First-principles data

crystal	symmetry	method	result	experimental value
CrB-type PtTh	-	DFT (PBEsol)	crystallographic density Dx 14.85 g/cc; signed distance to the hull of all other phases (positive above) -105 meV/atom; DOS at the Fermi level 0.66 per eV per atom	-
monoclinic NiCa2Ge2	C2/m, monoclinic	DFT (r2SCAN)	crystallographic density Dx 4.57 g/cc; signed distance to the hull of all other phases (positive above) 17 meV/atom; cohesion energy 3.95 eV per atom; DOS at the Fermi level 0.44 per eV per atom	-
orthorhombic ZnNiTh2Ge2	Pmm2, orthorhombic	DFT (r2SCAN)	crystallographic density Dx 9.69 g/cc; signed distance to the hull of all other phases (positive above) -6 meV/atom; cohesion energy 5.05 eV per atom; DOS at the Fermi level 0.62 per eV per atom	-
orthorhombic AlCu2Nd	Pnma, orthorhombic	DFT (r2SCAN)	crystallographic density Dx 6.75 g/cc; signed distance to the hull of all other phases (positive above) 66 meV/atom; DOS at the Fermi level 0.65 per eV per atom	-
rhombohedral Ga2Co3Mn3	R3m, rhombohedral	DFT (r2SCAN)	crystallographic density Dx 8.22 g/cc; signed distance to the hull of all other phases (positive above) -4 meV/atom; cohesion energy 3.95 eV per atom; DOS at the Fermi level 0.29 per eV per atom	-
orthorhombic Cr3B4	Immm, orthorhombic	DFT (PBEsol)	crystallographic density Dx 6.08 g/cc; signed distance to the hull of all other phases (positive above) 20 meV/atom; DOS at the Fermi level 0.66 per eV per atom	density = 5.76 g/cm³ (theoretical density)
BaSF	Cmce	DFT (r2SCAN)	crystallographic density Dx 4.38 g/cc; signed distance to the hull of all other phases (positive above) 24 meV/atom; cohesion energy 4.87 eV per atom	-
Zr2N2S	P63/mmc	DFT (r2SCAN)	crystallographic density Dx 5.52 g/cc; signed distance to the hull of all other phases (positive above) -181 meV/atom; cohesion energy 6.77 eV per atom	-
tetragonal CoSi2 (cobalt disilicide)	I4/mcm, tetragonal	DFT (r2SCAN)	crystallographic density Dx 5.39 g/cc; signed distance to the hull of all other phases (positive above) 198 meV/atom; cohesion energy 4.89 eV per atom; DOS at the Fermi level 0.33 per eV per atom	CoSi2 (Fm-3m): cohesive energy = 341.1 kcal/mol, or 4.931 eV per atom (latent heat of sublimation); CoSi2 (cubic, Fm-3m): density = 4.95 g/cm³
Fe6GaSi	P4/mmm	DFT (r2SCAN)	crystallographic density Dx 7.65 g/cc; signed distance to the hull of all other phases (positive above) 35 meV/atom; cohesion energy 4.57 eV per atom; DOS at the Fermi level 0.59 per eV per atom	-
hexagonal Al3Ca2Si	P6/mmm, hexagonal	DFT (r2SCAN)	crystallographic density Dx 2.20 g/cc; signed distance to the hull of all other phases (positive above) 51 meV/atom; cohesion energy 3.62 eV per atom; DOS at the Fermi level 0.37 per eV per atom	-
tetragonal Sc2SrF8	I-42m, tetragonal	DFT (r2SCAN)	crystallographic density Dx 3.50 g/cc; signed distance to the hull of all other phases (positive above) 38 meV/atom; cohesion energy 5.76 eV per atom	-
tetragonal Ta5Ge3	I4/mcm, tetragonal	DFT (r2SCAN)	crystallographic density Dx 14.12 g/cc; signed distance to the hull of all other phases (positive above) -52 meV/atom; cohesion energy 6.85 eV per atom; DOS at the Fermi level 0.38 per eV per atom	-
cubic InTl2NaF6	Fm-3m, cubic	DFT (r2SCAN)	crystallographic density Dx 6.78 g/cc; signed distance to the hull of all other phases (positive above) -35 meV/atom; cohesion energy 3.84 eV per atom	-
TiVP	Pnma	r²SCAN+rVV10	crystallographic density Dx 5.37 g/cc; signed distance to the hull of all other phases (positive above) -153 meV/atom; cohesion energy 5.67 eV per atom; DOS at the Fermi level 0.43 per eV per atom	-
monoclinic Ba2CaB2O6	C2/m, monoclinic	DFT (r2SCAN)	crystallographic density Dx 4.72 g/cc; signed distance to the hull of all other phases (positive above) -35 meV/atom; cohesion energy 6.34 eV per atom	-
YNb2O5N	P1	DFT (r2SCAN)	crystallographic density Dx 5.55 g/cc; signed distance to the hull of all other phases (positive above) 59 meV/atom; cohesion energy 6.91 eV per atom	-
breithauptite (NiSb)	P63/mmc	OFR2	crystallographic density Dx 8.85 g/cc; DOS at the Fermi level 0.48 per eV per atom	density = 8.23 g/cm³ (hexagonal)
KGdS2	R-3m	DFT (r2SCAN)	crystallographic density Dx 4.08 g/cc; signed distance to the hull of all other phases (positive above) -201 meV/atom; cohesion energy 4.84 eV per atom	-
monoclinic AlTeI	P21/c, monoclinic	DFT (r2SCAN)	crystallographic density Dx 4.11 g/cc; signed distance to the hull of all other phases (positive above) -24 meV/atom; cohesion energy 3.05 eV per atom	-
zinc blende ZnS	-	r²SCAN+rVV10	crystallographic density Dx 4.18 g/cc; signed distance to the hull of all other phases (positive above) -571 meV/atom; cohesion energy 3.34 eV per atom	density = 4 g/cm³ (sphalerite, natural, 1.18 wt% Fe), cohesive energy = 609 kJ/mol (zinc blende)
cubic Cd8Te7S	F-43m, cubic	r²SCAN+rVV10	crystallographic density Dx 5.69 g/cc; signed distance to the hull of all other phases (positive above) 18 meV/atom; cohesion energy 2.48 eV per atom	-
tetragonal ZrPbO4	I41/a, tetragonal	DFT (PBEsol)	crystallographic density Dx 8.32 g/cc; signed distance to the hull of all other phases (positive above) 43 meV/atom	-
monoclinic V2O5 (vanadium pentoxide)	C2/m, monoclinic	r²SCAN+rVV10	crystallographic density Dx 3.50 g/cc; signed distance to the hull of all other phases (positive above) 15 meV/atom; cohesion energy 5.94 eV per atom	V2O5 (Pmmn): cohesive energy = 5.6292 eV per atom (0 K); V2O5 (orthorhombic, Pmmn): density = 3.35 g/cm³